Compound	System	Theory	Remark	Result
Cl-terminated monoclinic HfO2(-111) (2.3 terminal and 6.9 bridging Cl nm⁻²)	HfCl4 adsorbed, 1.31 nm² cell	transition-state theory on rev-vdW-DF2//r²SCAN+rVV10	not checked against measurements; includes the strain of a crowded layer	log10 of the rate constant of molecular desorption in s⁻¹ (150 °C) 12.3
a-SiO2 slab with 4.1 surface OH per nm²	tricarbonyl(trimethylenemethane)ruthenium adsorbed on a full inhibitor layer of (dimethylamino)trimethylsilane (bound by SiMe3(NMe2) + H* → SiC3H9* + C2H7N; 2.8 per nm²), less one molecule per cell,, 1.45 nm² cell	transition-state theory on rev-vdW-DF2//r²SCAN+rVV10	not checked against measurements; one patch of a glass that a learned potential made; the slab has a lower form; with estimated vibrations	log10 of the rate constant of molecular desorption in s⁻¹ (150 °C) 12.6
amorphous Al2O3 with 7.2 OH per nm²	MoCl5 adsorbed on a full inhibitor layer of 1-octanethiol (bound by OctSH + OH* → C8H17S* + H2O; 4.5 per nm²), 1.11 nm² cell	transition-state theory on optB88-vdW//r²SCAN+rVV10	not checked against measurements; one patch of a glass that a learned potential made; the slab has a lower form; with estimated vibrations	log10 of the rate constant of molecular desorption in s⁻¹ (250 °C) 11.3; log10 of the rate constant of molecular desorption in s⁻¹ (400 °C) 12.5
bare Mo(110)	MoCl5 adsorbed on a full inhibitor layer of hexafluoroacetylacetone (enol) (bound by Hhfac → C5HO2F6* + ½ H2; 2.6 per nm²), 1.54 nm² cell	transition-state theory on r²SCAN+rVV10	not checked against measurements; the adsorbed precursor has a lower state, perhaps behind a barrier; with estimated vibrations	log10 of the rate constant of molecular desorption in s⁻¹ (250 °C) 12.2
clean TiN(100) surface	(1-ethyl-1,4-cyclohexadiene)(ethylbenzene)ruthenium adsorbed on a full inhibitor layer of ethanol (bound by EtOH → C2H5O* + ½ H2; 6.7 per nm²), 1.78 nm² cell	transition-state theory on r²SCAN+rVV10	not checked against measurements; its electronic state is in doubt; with estimated vibrations	log10 of the rate constant of molecular desorption in s⁻¹ (150 °C) 12.9
H-terminated Si(100)-(2×1), one H per surface dimer atom	ethanol adsorbed, 1.18 nm² cell	transition-state theory on HSE06-D3(BJ)//r²SCAN+rVV10	not checked against measurements	log10 of the rate constant of molecular desorption in s⁻¹ (150 °C) 12.7
bare Ru(0001)	tricarbonyl(trimethylenemethane)ruthenium adsorbed on a full inhibitor layer of methanethiol (bound by MeSH → CH3S* + ½ H2; 6.3 per nm²), 1.57 nm² cell	transition-state theory on r²SCAN+rVV10	not checked against measurements; with estimated vibrations	log10 of the rate constant of molecular desorption in s⁻¹ (150 °C) 12.2
clean (001) surface of C54-TiSi2	tetrakis(dimethylamido)hafnium adsorbed on a full inhibitor layer of butylphosphonic acid (bound by BuPO3H2 → PC4H10O3* + H*; 3.8 per nm²), 1.57 nm² cell	transition-state theory on rev-vdW-DF2//r²SCAN+rVV10	not checked against measurements; the slab has a lower form; with estimated vibrations	log10 of the rate constant of molecular desorption in s⁻¹ (150 °C) 11.7
Pt(111) (clean surface)	MoO2Cl2 adsorbed on a full inhibitor layer of ethanol (bound by EtOH → C2H5O* + ½ H2; 4.2 per nm²), 1.67 nm² cell	transition-state theory on optB88-vdW//r²SCAN+rVV10	not checked against measurements; the reference layer relaxed to a lower form; with estimated vibrations	log10 of the rate constant of molecular desorption in s⁻¹ (250 °C) 13.0
non-crystalline Si3N4 with 4.3 surface NH2 and 4.3 surface NH per square nanometer	tricarbonyl(trimethylenemethane)ruthenium adsorbed on a full inhibitor layer of 2,2,6,6-tetramethyl-3,5-heptanedione (enol) (bound by Hthd + NH2* → C11H19O2* + NH3; 1.7 per nm²), 1.16 nm² cell	transition-state theory on ωB97M-V//r²SCAN+rVV10	not checked against measurements; one patch of a glass that a learned potential made; the slab has a lower form; with estimated vibrations	log10 of the rate constant of molecular desorption in s⁻¹ (150 °C) 11.8; log10 of the rate constant of molecular desorption in s⁻¹ (250 °C) 12.9
a-TiO2 slab with 4.1 surface OH per nm²	tricarbonyl(trimethylenemethane)ruthenium adsorbed on a full inhibitor layer of butylphosphonic acid (bound by BuPO3H2 + OH* → PC4H10O3* + H2O; 3.4 per nm²), less one molecule per cell,, 1.46 nm² cell	transition-state theory on HSE06-D3(BJ)//r²SCAN+rVV10	not checked against measurements; a better pose may have been missed; one patch of a glass that a learned potential made; the reference layer relaxed to a lower form; with estimated vibrations	log10 of the rate constant of molecular desorption in s⁻¹ (150 °C) 12.2
W(110) (clean surface)	HfCl4 adsorbed on a full inhibitor layer of isopropanol (bound by iPrOH → C3H7O* + ½ H2; 4.0 per nm²), less one molecule per cell,, 1.48 nm² cell	transition-state theory on optB88-vdW//r²SCAN+rVV10	not checked against measurements; with estimated vibrations	log10 of the rate constant of molecular desorption in s⁻¹ (150 °C) 12.3